Compound; Symmetry; Case; Theory; Remark; Result
Ca2RhCuN; P4/mmm; -; PBEsol; -; bulk modulus 84 GPa
YSc2Ga3N6; P-3m1; -; RS-DDH; -; calculated band gap 1.17 eV
RuSn; Pm-3m; -; PET-OMAD-S (machine-learned potential); -; bulk modulus 174 GPa
CuInSiS4; I-4; +1% equibiaxial strain in (001); r2SCAN; -; total (electronic + ionic) dielectric constant 9.1
SnZnSe2; Pmmn; -; LDA; -; "optical reflectivity at a wavelength of 589 nm 49.84 %; real refractive index (589 nm) 3.876; real refractive index (193 nm) 1.628; Im(ñ) at 193 nm 1.964"
AlInSi2S6; Cm; -1.2% uniaxial strain along [100]; MACE-MPA-0+D3(BJ) (machine-learned potential); -; frequency of the lowest Γ-point optical mode (negative values denote imaginary frequencies) 46.75 cm⁻¹
Cs2HgSnS4; C2; -; PBEsol; -; cell volume per atom 31.5 Å^3/atom
CaZrTi2O7; C2; -; DSH; -; calculated min. direct gap 7.183 eV
Al4NPAs2; P-4m2; with the lattice vectors of Ga4NPAs2; PBE0-1/3; -; calculated band gap 2.52 eV
SrCuGe; P-6m2; -; LDA; -; "DOS near EF (about ±0.2 eV) 0.615 states/eV per atom; Fermi-surface average of vF 4.631 10⁵ m/s"
Be2GePbP4; I-4; -; GAM; -; calculated min. direct gap 0.981 eV
B2 zirconium cobalt; Pm-3m; -; HSE06; "not the ground state; without LO-TO splitting"; ω_max(Γ) 197 cm⁻¹